1. Mo (Im-3m), periodically ordered alloy containing 1 Nb_Mo per 16 Mo lattice sites, Mo15Nb (Pm-3m), neutral cell, [100] uniaxial tension with lateral and shear stresses relaxed: DFT (PBEsol) true tensile stress σ at ε = 12.5% 29.9 GPa, true tensile stress σ at ε = 13.8% 29.6 GPa, true tensile stress σ at ε = 15% 28.5 GPa
2. TiN (Fm-3m), relaxed [111] tensile loading at a fixed hydrostatic pressure of 8 GPa, with the pressurized crystal as the stress and strain reference: r2SCAN meta-GGA (remark: past the first instability in r2SCAN) true tensile stress σ at ε = 17.5% 73.6 GPa